| formula | symmetry | case | functional | density of states within about 0.4 eV of the Fermi level [states/eV per atom] |
|---|---|---|---|---|
| LaHf2Ir2 | I4/mmm | neutral Hf-on-La antisite, 25-atom cell | HSE06 | 0.684 |